- monoclinic aluminum niobate, (001) face, film thickness 18.5 Å: PBEsol electron affinity 3.65 eV
- B3NP2 (Imm2), (100) face, film thickness 7.5 Å: HSE06 electron affinity 4.31 eV
- Zr2Hf2TeSe3S4, free-standing 2D crystal: PBE electron affinity 5.07 eV
- AlIn4As5 (R3m), (11-20) face, film thickness 8.6 Å: PBE electron affinity 4.06 eV
- α-antimony telluride, free-standing 2D crystal, 2-layer-thick film: r2SCAN+D4 electron affinity 4.23 eV
- SnGe2 (Imm2), (010) face, 6.4 Å thick hydrogen-passivated film: PBE electron affinity 3.99 eV
- titanium dioxide (P3_121), (10-11) face, film thickness 3.9 Å: PBEsol electron affinity 4.76 eV [experiment: TiO2 (rutile, P42/mnm): electron affinity 4 eV (single crystal, derived from Au barrier height, assuming effective mass 9 m0, Au Schottky barrier)]
- Sn2Ge2Se5S3, free-standing 2D crystal: PBE+D3(BJ) (remark: doubtful) electron affinity 5.60 eV